Calculated properties

r²SCAN and r²SCAN+rVV10 gives Bi2InS4Cl in C2/m a static dielectric constant of 39.3.
DFT-r2SCAN predicts that tetragonal C₂Sr in I4/mmm, tetragonal has a static dielectric constant of 9.0.
r²SCAN+U and HSE06 gives LaMnSbO6 in P312 a static dielectric constant of 15.5.
DFT-r2SCAN predicts that Ca₄OPSb in I4mm, tetragonal has a static dielectric constant of 19.9.
r²SCAN and r²SCAN+rVV10 predicts that UO₂(O₂)·4H₂O in C2/c, monoclinic has a static dielectric constant of 5.5.
r²SCAN and r²SCAN+rVV10 gives the gallium aluminum telluride GaAl₂Te₃ in C2/m, monoclinic a static dielectric constant of 9.2.
r²SCAN and r²SCAN+rVV10 gives Ba2MgAsP in Cmc21 a static dielectric constant of 15.6.
r²SCAN and r²SCAN+rVV10 gives PSSe₃Y in P-1, triclinic a static dielectric constant of 8.8.
r²SCAN+U and HSE06 predicts that MgO₁₂P₄V in C2/c, monoclinic has a static dielectric constant of 5.1.
r²SCAN and r²SCAN+rVV10 gives GeO in Pca2₁, orthorhombic a static dielectric constant of 10.2.
r²SCAN and r²SCAN+rVV10 predicts that CaYAsSe in R3m has a static dielectric constant of 17.3.
r²SCAN and HSE06 gives CaMn₂NP in Cmcm, orthorhombic a static dielectric constant of 16.7.
r²SCAN+U and HSE06 gives the zinc manganese fluoride ZnMn₂F₆ in P4₂/mnm, tetragonal a static dielectric constant of 7.5.
DFT-r2SCAN predicts that C₆CoCs₂N₆Na in P2₁/c, monoclinic has a static dielectric constant of 5.5.
DFT-r2SCAN gives RuAl₂ intermetallic in Fddd, orthorhombic a static dielectric constant of 43.3.
DFT-r2SCAN predicts that Y2ZnS4 in Fd-3m has a static dielectric constant of 14.2.